First-principles data

* monoclinic MnHfO4 (space group P2/c, monoclinic): r²SCAN+rVV10 net magnetization 0.00 μB per atom
* orthorhombic NbNi6Sb (space group Pmm2, orthorhombic): DFT-r2SCAN net magnetization 0.00 μB per atom
* triclinic BeB3P3O13 (space group P1, triclinic): DFT-r2SCAN net magnetization 0.00 μB per atom
* tetragonal KSn2Cl5 (space group I4/mcm, tetragonal): HSE06+D3 net magnetization 0.00 μB per atom
* MnNiPtCu (space group Pmmm): DFT-PBE net magnetization 1.08 μB per atom
* tetragonal Na2CaSb2 (space group P42/mnm, tetragonal): r²SCAN+rVV10 net magnetization 0.00 μB per atom
* cubic CeMgF6 (space group Fm-3m, cubic): DFT-r2SCAN net magnetization 0.00 μB per atom
* tetragonal Tl3Cr4F13 (space group I4/mmm, tetragonal): DFT-r2SCAN net magnetization 0.00 μB per atom
* orthorhombic Ba2NiO3 (space group Cmcm, orthorhombic): PBE+U net magnetization 0.00 μB per atom
* Ba2BiO3I (space group R-3): r²SCAN+rVV10 net magnetization 0.00 μB per atom
* monoclinic LuYTaVO8 (space group C2, monoclinic): DFT-r2SCAN net magnetization 0.00 μB per atom
* orthorhombic BaNiO2 (space group P212121, orthorhombic): r²SCAN+U net magnetization 0.00 μB per atom
* Ag2ScVS4 (space group C2/m): DFT-r2SCAN net magnetization 0.25 μB per atom
* Li2GeO3 (space group Cmc21): r²SCANh net magnetization 0.00 μB per atom
* trigonal HfAs2O6F2 (space group P-3, trigonal): r²SCAN+rVV10 net magnetization 0.00 μB per atom
* orthorhombic La(BrO)(CO3) (space group Amm2, orthorhombic): DFT-r2SCAN net magnetization 0.00 μB per atom
* triclinic LuBiO4 (space group P-1, triclinic): DFT-r2SCAN net magnetization 0.00 μB per atom
* hexagonal FeVO3 (space group P63/mmc, hexagonal): DFT-r2SCAN net magnetization 0.66 μB per atom; vs lab value: FeVO3 (phase not stated): saturation moment per atom = 0.03 μB (4.2 K, at 11 kG, weak net moment, vibrating coil magnetometer)
* hexagonal BABF (space group P-62c, hexagonal): DFT-r2SCAN net magnetization 0.00 μB per atom
* monoclinic NiMnSb2O6 (space group P21/c, monoclinic): DFT-PBE net magnetization 0.00 μB per atom
* hexagonal Sr5As3H (space group P63/mcm, hexagonal): r²SCAN+rVV10 net magnetization 0.00 μB per atom
* monoclinic Rb2Ag2SnTe4 (space group P2/c, monoclinic): r²SCAN+rVV10 net magnetization 0.00 μB per atom
* monoclinic Li5In (space group C2/m, monoclinic): DFT-r2SCAN net magnetization 0.00 μB per atom
* rhombohedral CoFe3O6 (space group R-3, rhombohedral): DFT-r2SCAN net magnetization 0.00 μB per atom